DFT results

| Crystal | Space group | Case | Functional | Result |
|---|---|---|---|---|
| Sc3AgZn3Si2 | P-62m | - | BEEF-vdW | average DOS within approximately ±0.2 eV of the Fermi level 0.292 states/eV per atom |
| orthorhombic MoC | Cmcm, #63 | at 12 GPa | r2SCAN+SOC | average DOS within approximately ±0.2 eV of the Fermi level 0.449 states/eV per atom; average band velocity magnitude at EF 6.273 10⁵ m/s |
| hexagonal MoRh5 | P-62m, #189 | on the lattice of MoPd5 | hybrid DFT (HSE06) | average DOS within approximately ±0.2 eV of the Fermi level 0.760 states/eV per atom |
| rhombohedral MoPd3 | R-3m, #166 | +6.75% shear strain between [1-100] and [11-20] | OFR2 | average DOS within approximately ±0.2 eV of the Fermi level 0.956 states/eV per atom; average band velocity magnitude at EF 4.135 10⁵ m/s; strain energy 9.497 meV per atom; shear stress τ 3.477 GPa |
| orthorhombic CsVTe3 | C2221, #20 | on the lattice of CsVSe3 | hybrid DFT (HSE06) | average DOS within approximately ±0.2 eV of the Fermi level 0.166 states/eV per atom |
| cubic YScInGa | F-43m, #216 | - | SOGGA | average DOS within approximately ±0.2 eV of the Fermi level 0.509 states/eV per atom; average band velocity magnitude at EF 3.802 10⁵ m/s |
| rhombohedral CaYSeS | R3m, #160 | - | r2SCAN+rVV10 | average DOS within approximately ±0.2 eV of the Fermi level 0.342 states/eV per atom; average band velocity magnitude at EF 6.382 10⁵ m/s |
| orthorhombic Cr4N | Cmmm, #65 | at 7.5 GPa | WC | average DOS within approximately ±0.2 eV of the Fermi level 1.023 states/eV per atom |